Calculated properties

formula & space group & system & theory & remark & result \\
\hline
MnRh$_6$Cd$_4$In & Amm2, No. 38 & - & r²SCAN & - & average DOS within approximately ±0.4 eV of the Fermi level 0.719 states/eV per atom; spin polarization around the Fermi energy 13.54 %; largest local spin magnetic moment μ$_{spin}$ 4.051 μB; mixing energy relative to MnRh$_6$In$_5$ and MnRh$_6$Cd$_5$ in the Cmmm structure -13.06 meV atom⁻¹ \\
MnPt$_4$Pd$_3$ & C2/m, No. 12 & substitutional iron impurity at the palladium site (Fe$_\text{Pd}$) (next to 4 Mn and 8 Pt), on 1 of 12 sublattice sites & r²SCAN & - & average DOS within approximately ±0.4 eV of the Fermi level 0.973 states/eV per atom; spin polarization around the Fermi energy 6.39 %; net spin magnetization integrated over the cell 26.1 μB; largest local spin magnetic moment μ$_{spin}$ 4.115 μB \\
AgCu3In & P-1 & (001) surface, 6.1 Å film & N12 & doubtful: it includes the strain energy of another functional's geometry & surface energy γ 1.01 J/m2 \\
TiAu$_2$Zn$_2$ (110) & Cmcm, No. 63 & 8.2 Å thin film & HSE & - & calculated E$_{gap}$ 0.00 eV \\
zircon-type ytterbium orthovanadate (110) & - & 7.4 Å thin film & GGA-PBEsol & - & WF 7.16 eV \\
Pb$_3$Zn$_2$S$_5$ & C2/m, No. 12 & - & HSEsol+SOC & - & calculated smallest direct gap 1.097 eV; m$_h$* (harmonic average over directions) 0.339 m0 \\
Y$_8$Ge$_5$S & I$\bar{4}$, No. 82 & neutral yttrium vacancy (V$_\text{Y}$) (3-fold site), 28 atoms per supercell & mBEEF & - & average DOS within approximately ±0.4 eV of the Fermi level 0.454 states/eV per atom \\
CrB-type scandium monosilicide & - & substitutional gold impurity at the scandium site (Au$_\text{Sc}$), on 1 of 14 sublattice sites & HSE & - & average DOS within approximately ±0.4 eV of the Fermi level 0.373 states/eV per atom \\
Zr$_3$TaSe$_7$Te & Cm, No. 8 & - & r2SCAN+rVV10 & - & formation enthalpy -1.32 eV per atom \\
NpSeO$_5$ & P2$_1$/m, No. 11 & 2D slab, layer count 1 & TM & - & magnetic moment per atom 0.14 Bohr magnetons per atom \\
calcium hexafluorotitanate & C2/m, No. 12 & substitutional lutetium impurity at the calcium site (Lu$_\text{Ca}$), on 1 of 4 sublattice sites & r²SCAN & - & net spin magnetization integrated over the cell 1 μB; largest local spin magnetic moment μ$_{spin}$ 0.326 μB \\
Ni$_2$AuSn$_4$ & R$\bar{3}$m, No. 166 & substitutional tungsten impurity at the tin site (W$_\text{Sn}$) (10-fold site), on 1 of 16 sublattice sites & r²SCAN & - & average DOS within approximately ±0.4 eV of the Fermi level 0.372 states/eV per atom \\
ordered Ta$_2$W$_{2.5}$Mo$_{0.5}$ & P4/mmm, No. 123 & substitutional hafnium impurity at the tantalum site (Hf$_\text{Ta}$) (site 1 of 2), on 1 of 16 sublattice sites & r2SCAN+SOC & - & average DOS within approximately ±0.4 eV of the Fermi level 0.629 states/eV per atom \\
Ba$_4$SrCa$_3$Te$_8$ & R$\bar{3}$m, No. 166 & - & r2SCAN+rVV10 & doubtful: the result may have an error that comes from the set-up or the analysis & m$_e$* 0.38 m0 \\
TmSeO$_3$Cl (010) & Pnma, No. 62 & 6.9 Å thin film & GGA-PBEsol & - & average nearest-neighbour interatomic distance 1.951 Å; distance between the top and bottom atomic planes of the slab 5.988 Å; shortest interatomic distance d$_{min}$ 1.698 Å \\
SrPdAs & P6$_3$/mmc, No. 194 & - & r²SCAN & doubtful & average DOS within approximately ±0.4 eV of the Fermi level 0.566 states/eV per atom \\
WMoGe2Si2 & P4/mmm & neutral Si-on-Mo antisite, 24-atom cell, from the pure elements & mBEEF & doubtful: it includes the strain energy of another functional's geometry & formation enthalpy 4.94 eV \\
InAl$_3$P$_2$As$_2$ (010) & Cm, No. 8 & 10.0 Å thin film & mTASK & - & electron affinity 3.77 eV \\
Ag$_{13}$In$_3$ & Amm2, No. 38 & neutral silver vacancy (V$_\text{Ag}$) (site 5 of 7), 32 atoms per supercell & OFR2 & - & average DOS within approximately ±0.4 eV of the Fermi level 0.275 states/eV per atom \\
TiNi$_4$Al$_5$ (110) & P4/mmm, No. 123 & 6.0 Å thin film & MEAM (force field) & - & surface energy γ 1.57 J/m2 \\
V$_2$HfMoO$_8$ (010) & Cmm2, No. 35 & 10.0 Å thin film & PET-OMat-S (machine-learned potential) & - & surface energy γ 0.70 J/m2 \\
UAsS (100) & P4/nmm, No. 129 & 9.5 Å thin film & GGA-PBEsol & - & average nearest-neighbour interatomic distance 2.668 Å; distance between the top and bottom atomic planes of the slab 7.665 Å; shortest interatomic distance d$_{min}$ 2.627 Å \\
ZrSnSe$_4$ & Pmn2$_1$, No. 31 & substitutional tantalum impurity at the zirconium site (Ta$_\text{Zr}$), on 1 of 4 sublattice sites & SG4 & doubtful: it includes the strain energy of another functional's geometry & substitution energy 1.28 eV \\
Sc3Ru2Ir & - & (10-10) film, about 8 Å thick ({211} on the underlying cubic axes) & GGA-PBEsol & - & WF 3.80 eV \\